Calculated properties

formula & symmetry & system & functional & remark & result \\
\hline
Ti2TaNbNi2Si10 & I4/mmm & - & SevenNet-l3i5 (machine-learned potential) & - & G$_{VRH}$ 25.98 GPa; aggregate Young's modulus Y (VRH) 73.53 GPa; C$_{11}$ 247.9 GPa; C$_{12}$ 146.2 GPa; C$_{13}$ 93.73 GPa; C$_{33}$ 176.4 GPa \\
HfCoNi4 & F-43m & - & PET-OMat-S (machine-learned potential) & - & G$_{VRH}$ 89.10 GPa; aggregate Young's modulus Y (VRH) 230.2 GPa; C$_{11}$ 285.3 GPa; C$_{12}$ 133.4 GPa; C$_{44}$ 99.11 GPa; Poisson's ratio (Voigt–Reuss–Hill average) 0.292 \\
SrMoCO$_{2}$ & P4/mmm, tetragonal & - & PET-OMAD-S (machine-learned potential) & - & G$_{VRH}$ 104.4 GPa; aggregate Young's modulus Y (VRH) 264.4 GPa; C$_{11}$ 360.8 GPa; C$_{12}$ 120.0 GPa; C$_{13}$ 90.63 GPa; C$_{33}$ 372.6 GPa \\
V$_{4}$Si$_{2}$CN & P-3m1, trigonal & - & MACE-MPA-0 (machine-learned potential) & - & G$_{VRH}$ 86.10 GPa; aggregate Young's modulus Y (VRH) 217.2 GPa; C$_{11}$ 261.4 GPa; C$_{12}$ 102.5 GPa; C$_{13}$ 111.5 GPa; C$_{33}$ 201.0 GPa \\
TaTi5Co2 & P-4m2 & - & EAM (force field) & doubtful: the cell is unstable against strain in DFT & G$_{VRH}$ 36.37 GPa; aggregate Young's modulus Y (VRH) 99.09 GPa; C$_{11}$ 244.2 GPa; C$_{12}$ 57.57 GPa; C$_{13}$ 56.77 GPa; C$_{33}$ 248.6 GPa \\
Al7P3As3Sb & Imm2 & - & PET-OMAD-S (machine-learned potential) & - & G$_{VRH}$ 35.89 GPa; aggregate Young's modulus Y (VRH) 92.12 GPa; Poisson's ratio (Voigt–Reuss–Hill average) 0.283; H$_{V}$ (empirical estimate) 5.420 GPa; longitudinal wave speed c$_{L}$ in a polycrystal 5.995 km s⁻¹; transverse elastic wave velocity in the polycrystal 3.297 km s⁻¹ \\
CdZn$_{2}$HgS$_{4}$ & I-4, tetragonal & - & Stillinger-Weber (force field) & - & G$_{VRH}$ 28.39 GPa; aggregate Young's modulus Y (VRH) 75.47 GPa; C$_{11}$ 106.0 GPa; C$_{12}$ 59.27 GPa; C$_{13}$ 57.48 GPa; C$_{33}$ 101.9 GPa \\
RuCo$_{3}$Ag & R3m, rhombohedral & - & MACE-MPA-0 (machine-learned potential) & - & G$_{VRH}$ 83.21 GPa; aggregate Young's modulus Y (VRH) 216.1 GPa; C$_{11}$ 346.4 GPa; C$_{12}$ 138.1 GPa; C$_{13}$ 89.32 GPa; C$_{33}$ 296.4 GPa \\
CdHgZn2Te2Se2 & P1 & - & MACE-MPA-0 (machine-learned potential) & - & G$_{VRH}$ 17.19 GPa; aggregate Young's modulus Y (VRH) 45.43 GPa; Poisson's ratio (Voigt–Reuss–Hill average) 0.322; longitudinal wave speed c$_{L}$ in a polycrystal 3.311 km s⁻¹; transverse elastic wave velocity in the polycrystal 1.698 km s⁻¹; Debye temperature from elastic constants 182.6 K \\
HfPdAu$_{6}$ & C2/m, monoclinic & ordered, space group C2/m, 83% unlike pairs & MACE-MPA-0 (machine-learned potential) & - & G$_{VRH}$ 31.10 GPa; aggregate Young's modulus Y (VRH) 87.15 GPa; maximum phonon frequency at Γ (simulation cell) 143.9 cm-1; relative energy vs. the C2/m ordering with 50% heteroatomic pairs 14.03 meV atom⁻¹; Poisson's ratio (Voigt–Reuss–Hill average) 0.401; longitudinal wave speed c$_{L}$ in a polycrystal 3.322 km s⁻¹ \\
FeCo$_{6}$Ni$_{2}$ & Immm, orthorhombic & - & MACE-MPA-0 (machine-learned potential) & - & G$_{VRH}$ 95.55 GPa; aggregate Young's modulus Y (VRH) 245.6 GPa; Poisson's ratio (Voigt–Reuss–Hill average) 0.285; longitudinal wave speed c$_{L}$ in a polycrystal 6.014 km s⁻¹; transverse elastic wave velocity in the polycrystal 3.296 km s⁻¹; Debye temperature from elastic constants 491.2 K \\
Fe5Co5PtNi & Imm2 & - & MACE-MPA-0 (machine-learned potential) & - & G$_{VRH}$ 78.00 GPa; aggregate Young's modulus Y (VRH) 207.1 GPa; Poisson's ratio (Voigt–Reuss–Hill average) 0.328; longitudinal wave speed c$_{L}$ in a polycrystal 5.650 km s⁻¹; transverse elastic wave velocity in the polycrystal 2.860 km s⁻¹; Debye temperature from elastic constants 416.8 K \\